Calculated properties

Co3CuAl2 in P4mm, +3% biaxial strain in the (001) plane, other dimensions held | optB88-vdW | net moment: 0.43 μB per atom
Mo2RuIr5Al4 in I4/mmm, -1.6% uniaxial strain along [100] | r2SCAN | lattice constant c: 19.96 Å | density: 13.75 g/cm³ | mean distance to the nearest neighbour: 2.574 Å | shortest distance from Al to its first shell of neighbours: 2.522 Å | longest distance from Al to its first shell of neighbours: 3.051 Å | mean transverse strain: 0.488 %
Fe5 W3 in P4/mmm, under 3 GPa | r2SCAN | density of states within about 0.2 eV of the Fermi level: 0.518 states/eV per atom | spin polarisation near the Fermi level: 14.12 % | largest spin moment on one atom: 2.446 μB
BaSr3Co2Pd2N2 in Fmmm, +1% biaxial strain in the (010) plane, other dimensions held | r2SCAN (remark: without LO-TO splitting) | top optical phonon: 787 cm⁻¹
C2 Ge1 Sn3 in I4̄m2 | PET-MAD-S 1.6 (machine-learned potential) | highest zone-centre vibration of the computed cell: 580.5 cm⁻¹
Mg6 S1 Se1 Te4 in C2/m | r2SCAN | volume: 23.8 Å³ per atom
Ge2 Ni6 Si1 in P6̄2m | PET-OMat-S (machine-learned potential) | bulk modulus: 143 GPa
Be2 Mg2 S1 Te3 in P4̄m2 | LDA | lowest optical phonon at the zone centre (negative if imaginary): 29.81 cm⁻¹
Al1 Au1 Ca1 in P6̄2m | PBEsol | energy of formation: -0.67 eV per atom
As3 In2 Na6 P1 in Cm | r²SCAN+D4 | mean electron mass: 0.12 electron masses
Ag3 Cu2 Pd1 Sn2 in Amm2 | r2SCAN | volume: 16.8 Å³ per atom
Cd5BeS4Se2 in Pmm2 | BEEF-vdW | volume: 25.4 Å³ per atom